- CrSeBr (chromium selenide bromide) (Amm2, orthorhombic): r2SCAN+rVV10 formation energy -0.94 eV per atom
- Si2TeSe3 (C2, monoclinic): r2SCAN meta-GGA formation energy -0.40 eV per atom